Calculated properties

* wurtzite-stannite Cu2HgGeS4 [Pmn21]: PET-OMAD-S+D3(BJ) (machine-learned potential) formation enthalpy -0.39 eV atom⁻¹
* cubic ScHfIrPd [No. 216]: DFT-PBEsol (remark: without LO-TO splitting) top zone-centre optical mode 236 cm⁻¹
* orthorhombic TaSn2(100) slab [No. 70], 5.6 Å film: DFT-HSE06 calculated band gap 0.00 eV
* D019 Fe3Ga [No. 194]: DFT-PBEsol a-axis lattice constant 5.093 Å, c 4.109 Å
* tetragonal La2Pd3Zn4Al [No. 115]: vdW-DF3-opt2 near-Fermi-level density of states (DOS, window half-width ≈ 0.4 eV) 0.565 states/eV per atom
* orthorhombic Hf5ZrC3N3 [No. 38], neutral V_C (next to 6 Hf), 24-atom cell: optB88-vdW near-Fermi-level density of states (DOS, window half-width ≈ 0.4 eV) 0.263 states/eV per atom
* AgGaO2 [Pna21], (100) surface, 13.6 Å film: DFT-r2SCAN γ_surf 0.99 J/m^2
* HfPdSi [P31m], neutral Si vacancy (next to 3 Hf and 6 Pd), 27-atom cell, from the pure elements: DFT-r2SCAN formation enthalpy 1.58 eV
* CdZn3S4 [P-4m2], Sb substituting for Zn (site 1 of 2), 1 in 12: DFT-HSE06 calculated ε(lowest unoccupied) − ε(highest occupied) 0.814 eV, total magnetic moment per cell 1 Bohr magnetons, largest local magnetic moment (spin contribution) 0.306 Bohr magnetons
* monoclinic PdSnSe4 [No. 12]: PET-MAD-S 1.6 (machine-learned potential) (remark: doubtful: it includes the strain energy of another functional's geometry) formation enthalpy -0.33 eV atom⁻¹
* monoclinic Au4In4Te7Se [No. 8]: MACE-MPA-0+D3(BJ) (machine-learned potential) average volume per atom 32.5 Å³ per atom
* tetragonal SrGaN [No. 129]: PET-OMAD-S (machine-learned potential) (remark: without LO-TO splitting) top zone-centre optical mode 685 cm⁻¹
* orthorhombic LaO2 [No. 71], Ba_La, 1 in 10: DFT-HSE06 calculated largest gap near EF 4.245 eV, calculated ε(lowest unoccupied) − ε(highest occupied) 0.000 eV, largest local magnetic moment (spin contribution) 0.084 Bohr magnetons
* orthorhombic MoPdRh7 [No. 44]: DFT-HSE06 calculated band gap 0.00 eV
* MgZn2-type GdOs2, neutral V_Os (site 2 of 2), 36-atom cell: DFT-PBEsol mean outward displacement of first-shell atoms from the defect site 0.012 Å, maximum host-atom displacement 0.126 Å
* cubic Mg2SiO4 [No. 227], Te_Si, 1 in 8: RS-DDH calculated largest gap near EF 5.569 eV, calculated ε(lowest unoccupied) − ε(highest occupied) 5.569 eV [experiment: undoped Mg2SiO4 (forsterite, olivine, Pnma): band gap 8.8 eV (approximate)]
* cubic TaSi3Ge4 [No. 215]: RPA@r2SCAN enthalpy of mixing ΔH_mix from the F-43m end members SiGe and TaGe 161.5 meV atom⁻¹
* monoclinic Ag2HgGeS3Te [No. 8]: PET-OMAD-S (machine-learned potential) average volume per atom 24.1 Å³ per atom
* Pb2AlNbO6 [Fm-3m], Sn substituting for Pb, 1 in 8: DD-RSH-CAM calculated largest gap near EF 3.453 eV, calculated ε(lowest unoccupied) − ε(highest occupied) 3.453 eV
* hexagonal RuO3 [No. 182], P_O, 1 in 18: DFT-PBEsol energy of substitution -2.10 eV
* hexagonal HfTa2Nb3N6 [No. 187], neutral C_i, 48-atom cell, from the pure elements: GAM (remark: doubtful: it includes the strain energy of another functional's geometry) formation enthalpy 5.32 eV
* triclinic Fe2B2O5 [No. 2], neutral V_O (site 5 of 5), 36-atom cell: HISS total magnetic moment per cell 32 Bohr magnetons, largest local magnetic moment (spin contribution) 3.601 Bohr magnetons
* tetragonal PdAuSn [No. 107], Cd_Au, 1 in 9: PET-OMat-S (machine-learned potential) energy of substitution -0.08 eV
* Mo2PtC [P-3m1], (10-10) surface, 5.0 Å film: DFT-HSE06 (remark: doubtful: it includes the strain energy of another functional's geometry) γ_surf 2.32 J/m^2